DFT results

Ga3N2P (C2), (100) surface, 10.1 Å film / DFT-HSE06 / conduction band minimum below the vacuum level 4.0 eV